Q: What does DFT-PBEsol give for a (001) slab of LaAuS2 (space group No. 51) (11.5-Å-thick slab)?
A: The surface energy σ is 0.30 J/m².

Task: estimate the HSE12s result for a (100) slab of TiNi2Cu (space group No. 59) (8.3-Å-thick slab) (remark: doubtful: it includes the strain energy of another functional's geometry).
Answer: surface energy σ 1.99 J/m²

Task: estimate the MS2 result for a (10-10) slab of LiRhSe2 (space group No. 164) (6.5-Å-thick slab).
Answer: electron affinity χ 5.20 eV

Task: estimate the DFT-PBEsol result for the (001) surface of Cr2Hf2C3 (space group C2/m) (14.5 Å film).
Answer: WF 4.12 eV

Q: What does rev-vdW-DF2 give for Al2SeS2 (space group No. 9) (remark: doubtful: it includes the strain energy of another functional's geometry)?
A: The energy relative to the composition-weighted average of Al2S3 and Al2Se3 in their Imm2 forms is 5.833 meV atom⁻¹.

Q: What does HISS give for substitutional Sn on the Al site in NbCo3Ni3Al (space group No. 38) (on 1 of 4 sublattice sites) (remark: doubtful: the cell isn't fully relaxed)?
A: The near-Fermi-level density of states (DOS, window half-width ≈ 0.4 eV) is 0.291 states/eV per atom, the spin polarisation near the Fermi level is -12.50 %, the total spin moment per cell is 20.36 μ_B and the largest local spin magnetic moment μ_spin is 2.214 μ_B.

Q: What does MACE-MPA-0 (machine-learned potential) give for Al3B3N3SbP2 (space group P31m)?
A: The incompressibility is 101 GPa.

Task: estimate the DFT-HSE06 result for a neutral Y interstitial in Y2AuIn8 (space group No. 123) (relative to the pure elements, supercell of 33 atoms) (remark: doubtful: it includes the strain energy of another functional's geometry).
Answer: formation energy -0.03 eV

Task: estimate the DFT-HSE06 result for neutral Zn on the Li site in RbLiZnSe2 (space group No. 119) (25-atom host supercell).
Answer: computed widest DOS gap near the Fermi level E_F 2.831 eV and computed E_gap (HOMO-LUMO) 0.000 eV

Q: What does DFT-PBEsol give for Ag2CdSiSeTe3 (space group No. 8) (remark: doubtful: the gap is so narrow that the bands may be inverted)?
A: The reciprocal of the direction-averaged inverse hole effective mass is 0.276 m₀.

Q: What does SevenNet-0 (machine-learned potential) give for a neutral vacant Ge site (site 2 of 7) in Sn3Ge7Si2 (space group No. 8) (relative to the pure elements, supercell of 36 atoms)?
A: The formation energy is 0.54 eV.

Q: What does DFT-PBEsol give for a neutral vacant Ti site (6-fold site) in Ti7Co6 (space group No. 166) (52-atom host supercell)?
A: The near-Fermi-level density of states (DOS, window half-width ≈ 0.4 eV) is 1.132 states/eV per atom.

Q: What does DFT-HSE06 give for the (110) surface of RhAuGa3 (space group C2/m) (8.7 Å film)?
A: The WF is 4.56 eV.

Task: estimate the HSEsol+SOC result for a film with its surfaces parallel to the (110) planes of GaGe2Bi (film thickness ~8 Å) (remark: doubtful: this k-mesh is coarse for a metal).
Answer: WF 4.34 eV

Q: What does r2SCAN+rVV10 give for a (100) slab of Hf4Fe (space group No. 87) (7.7-Å-thick slab)?
A: The near-Fermi-level density of states (DOS, window half-width ≈ 0.2 eV) is 0.897 states/eV per atom, the spin polarisation near the Fermi level is 13.39 % and the largest local spin magnetic moment μ_spin is 1.266 μ_B.

Task: estimate the SOGGA result for Nb3Ni (space group No. 223).
Answer: V/N 15.8 Å³/atom

Task: estimate the PBEsol+DMFT result for a neutral vacant Ti site (site 2 of 2) in Hf3Ti2VN6 (space group No. 156) (48-atom host supercell).
Answer: largest paramagnetic-state d-shell local moment at long times 0.810 μ_B and largest instantaneous d-shell magnetic moment 1.944 μ_B

Q: What does DFT-HSE06 give for a (001) slab of Mg2CuAs2O8 (space group No. 2) (12.4-Å-thick slab)?
A: The mean nearest-neighbour distance is 1.741 Å, the slab thickness between the outermost nuclei is 10.89 Å and the smallest interatomic separation is 1.654 Å.

Q: What does HISS give for Mg2Pt6B (space group No. 225)?
A: The near-Fermi-level density of states (DOS, window half-width ≈ 0.4 eV) is 0.341 states/eV per atom.

Task: estimate the DFT-r2SCAN result for substitutional Bi on the Mo site in MoP (molybdenum phosphide) (space group No. 156) (on 1 of 18 sublattice sites).
Answer: near-Fermi-level density of states (DOS, window half-width ≈ 0.4 eV) 0.382 states/eV per atom

Task: estimate the DFT-r2SCAN result for Heusler Co2MnGa.
Answer: near-Fermi-level density of states (DOS, window half-width ≈ 0.4 eV) 0.790 states/eV per atom, spin polarisation near the Fermi level 7.53 % and largest local spin magnetic moment μ_spin 3.006 μ_B
Experiment gives it an ordered moment of 3 μB (L21, for Mn).

Q: What does DFT-r2SCAN give for substitutional Cu on the Ni site (11-fold site) in Ni6HfGe4 (space group No. 187) (on 1 of 18 sublattice sites)?
A: The a-axis lattice constant is 6.742 Å, the c lattice constant is 3.630 Å, the avg. dopant–NN distance (11 neighbors) is 2.601 Å and the ΔV_atom/V_atom is 0.529 %.

Task: estimate the DD-RSH-CAM result for RbSrSb (space group No. 129).
Answer: computed E_gap 2.13 eV

Task: estimate the GAM result for a neutral vacant Al site (site 2 of 3) in CuAl5 (space group No. 187) (24-atom host supercell).
Answer: near-Fermi-level density of states (DOS, window half-width ≈ 0.4 eV) 0.377 states/eV per atom